Calculated properties

Calculations on InGa4P2As3 (space group R3m) with PBEsol yield an average electron effective mass of 0.04 mₑ.
With vdW-DF, we obtain for MgCu2SiO4 (space group C2/m, monoclinic) an average electron effective mass of 0.50 mₑ.
With PBEsol, we obtain for Rb4TeHI (space group I4mm, tetragonal) an average electron effective mass of 0.48 mₑ.
Calculations on InAgCsFrCl6 (space group F-43m, cubic) with PBEsol yield an average electron effective mass of 0.26 mₑ.